compound  case  theory  remark  system potential energy measured from that of the unperturbed target and the free projectile [eV]
dimerized Si(100) (2×1) with a single F chemisorbed on every dimer atom  one impact of a neutral 50 eV Ar atom, incident at 75° from the normal, on a line that passes 0.63 Å from F 1.5 Å above the top and 1.83 Å from F 1.5 Å above the top, slab at 0 K, at the moment of the greatest force on the projectile  PBEsol on r2SCAN geometries  not checked against measurements; one trajectory, not a mean  12.91